Calculated properties

revPBE predicts that WGeSi (I4mm) has a volume of 14.7 Å³/atom.
PW91 predicts that Pd3HgC (Pm-3m) has a density of states within about 0.2 eV of the Fermi level of 0.710 states/eV per atom.
PBE predicts that Cd3ZnS4 (Cm) has a volume of 24.4 Å³/atom.
EAM (force field) gives FeCoPtNi (Pmmm) (+2% (001) biaxial strain) a volume of 11.8 Å³/atom.
LDA predicts that SiGe (P21/m) has a volume of 20.6 Å³/atom.
PBEsol predicts that AuSbP2O7 (C2) has a lattice constant a of 6.857 Å, a lattice constant b of 9.419 Å, a lattice constant c of 4.704 Å, a density of 5.523 g/cm³, a mean distance to the nearest neighbour of 1.666 Å and a β of the conventional cell of 102.8 °.
PBE gives Ta2CN (Cm) a density of states within about 0.4 eV of the Fermi level of 0.497 states/eV per atom.
PBE predicts that argutite (germanium(IV) oxide) (+1.6% (001) biaxial strain) has a lowest optical phonon at the zone centre (negative if imaginary) of 157.2 cm⁻¹.